When cubic double perovskite strontium aluminum tantalate (temperature: 600 K) is calculated with r²SCAN, the four phonon percent of heat carrying phonons scattering is 24 and the tunnelling percent of conductivity is 21. When rhombohedral Y3MnCo8 (#160) is calculated with r²SCAN + SOC, the magnetic anisotropy constant is 0.30 MJ/m³, the magnetic anisotropy energy is 0.037 meV per magnetic atom, the magnetic anisotropy field is 0.78 T, the magnetic hardness parameter is 0.64 and the bound on the energy product is 181 kJ/m³. We ran r²SCAN with HSE06 band edges on Pr on Pb's site in Pb3GeO5 (P21) (site 2a at 0.01 0.73 0.5, in the growth that favours it most) (remark: further charges may be stable) and found that its formation energy with Fermi level in mid gap is 0.25 eV. We ran r²SCAN on LaAuGa2 (Cmcm) and found that its quadrupole coupling size (Au) is 23.0 MHz and its highest NQR line (Au) is 11.6 MHz. When RbGdSe2 (R-3m) is calculated with r²SCAN + SOC, the orbital moments (spins along [0.16 0.31 1], Gd) is 0.020 μB and the orbital moments (spins along a, Gd) is 0.018 μB. We ran r²SCAN on Remeika phase Sm3Ir4Sn13 and found that its field gradient Vzz (Ir) is 3.36 ×10²¹ V/m², its field gradient's asymmetry (Ir) is 0.00, its quadrupole coupling size (Ir) is 66.3 MHz and its highest NQR line (Ir) is 33.1 MHz. We ran r²SCAN+U on monoclinic FeP3O11 (#15) and found that its rms displacement along one axis at 298 K (Fe) is 0.092 Å, its rms displacement along one axis at 298 K (P) is 0.093 Å and its rms displacement along one axis at 298 K (O) is 0.121 Å. We ran r²SCAN on orthorhombic Y2NiIr (#38) and found that its field gradient Vzz (Ir) is 15.0 ×10²¹ V/m² and its field gradient's asymmetry (Ir) is 0.52. We ran r²SCAN+U on triclinic K2Cu3RhF12 (#2) and found that its magnetisation is 0.088 T. When monoclinic Ac2HgO4 (#12) is calculated with r²SCAN, the field gradient Vzz (Hg) is -72.2 ×10²¹ V/m², the field gradient's asymmetry (Hg) is 0.07, the quadrupole coupling size (Hg) is 676 MHz and the highest NQR line (Hg) is 338 MHz. When orthorhombic Zr5FeAu2 (#55) is calculated with r²SCAN, the best other order less best altermagnet is 1.6 meV per magnetic atom. We ran r²SCAN on monoclinic MgAu2In (#10) and found that its field gradient Vzz (Au) is -8.55 ×10²¹ V/m² and its field gradient's asymmetry (Au) is 0.02. When F on O's site in Ba2BiSbO6 (R-3) is calculated with r²SCAN with HSE06 band edges, the transition level below conduction band (+1/-1) is 0.56 eV. When 193Ir Mössbauer spectroscopy of cubic SrIrAs (#198) is calculated with r²SCAN, the quadrupole splitting (Ir) is 3.76 mm/s, the field gradient Vzz (Ir) is 24.4 ×10²¹ V/m² and the field gradient's asymmetry (Ir) is 0.00. We ran r²SCAN on triclinic CsAuSiH6 (#1) and found that its field gradient Vzz (Au) is -100 ×10²¹ V/m² and its field gradient's asymmetry (Au) is 0.03. We ran r²SCAN with HSE06 band edges on an Al antisite on the La site in rhombohedral perovskite lanthanum aluminate (in the growth environment that most promotes this defect) and found that its formation energy with Fermi level in mid gap is 3.10 eV. We ran r²SCAN on β-magnesium molybdate (temperature: 300 K) and found that its median free path (heat carriers) is 9.5 nm and its median lifetime (heat carriers) is 3.0 ps. We ran r²SCAN on spinel manganese ferrite (#227) and found that its mean spins with what they induce (Mn) is 4.61 μB and its mean spins with what they induce (Fe) is 4.81 μB. When tetragonal Tl2RuCl6 (#139) is calculated with r²SCAN + SOC, the orbital moments (spins along c, Ru) is 0.017 μB and the orbital moments (spins along a, Ru) is 0.117 μB. We ran r²SCAN on 193Ir Mössbauer spectroscopy of tetragonal CaIr4Si2 (#136) and found that its quadrupole splitting (Ir) is -2.45 mm/s, its field gradient Vzz (Ir) is -15.9 ×10²¹ V/m² and its field gradient's asymmetry (Ir) is 0.13. We ran r²SCAN on SrAg2GaSn (I4mm) (remark: metallic, and in good metals electrons carry most of the heat) and found that its bulk over shear modulus is 3.10, its longitudinal sound speed is 3.52 km/s, its transverse sound speed is 1.67 km/s, its mean sound speed is 1.88 km/s, its Debye temperature is 195 K and its minimum lattice thermal conductivity is 0.46 W/(m K). When tetragonal YCoP (#109) is calculated with r²SCAN + SOC, the orbital moments (spins along c, Y) is -0.005 μB and the orbital moments (spins along a, Y) is -0.007 μB. We ran r²SCAN+rVV10 with HSE06 band edges on a PdSe2 (001) [Pbca]/BaCu2O2 (001) [I4_1/amd] heterostructure and found that its conduction offset (film less substrate) is -1.37 eV. When LuNi4Sn (F-43m) is calculated with r²SCAN, the lowest plasmon is 15.24 eV.